First-principles data

amorphous-phase InGaZnO4, O atom (neighbours Ga at 1.84 Å (which has 4 O), Zn at 1.93 Å (4 O), Zn at 2.05 Å (4 O); 2.95 Å from the defect) at an O vacancy (charge 0; the missing O was bonded to 1 Ga and 3 Zn; nearest metals Zn at 1.7 Å, Zn at 1.8 Å, Ga at 1.8 Å, Zn at 2.6 Å and In at 3.4 Å) | HSE06 on r2SCAN geometries (remark: such values missed their lab check; a learned potential made the glass) | quadrupole coupling C_Q of ¹⁷O -3.37 MHz | field-gradient asymmetry η 0.71